Compound	System	Functional	Remark	E$_{k}$ of InF normal to the surface (t = 13.51 fs) [eV]	E$_{k}$ of InF normal to the surface (t = 24.61 fs) [eV]	E$_{k}$ of InF normal to the surface (t = 39.52 fs) [eV]	E$_{k}$ of InF normal to the surface (t = 55.83 fs) [eV]	E$_{k}$ of InF normal to the surface (t = 78.43 fs) [eV]	E$_{k}$ of InF normal to the surface (t = 102.43 fs) [eV]
initially bare amorphous InGaZnO$_{4}$, with O replaced by 2 F at 0.9 per nm²	recoil ejection of InF from the surface, kick along the outward normal to the group InF as a whole with ligands that it shared with its neighbours, which has 3 In-O and 1 F-Ga bonds to the surface and whose In lies 1.10 Å below the highest atom, 1.16 nm² cell at 0 K, one trajectory after a recoil of 13.1 eV	r²SCAN molecular dynamics	a learned potential made the glass	11.59	9.69	7.19	5.09	3.45	2.26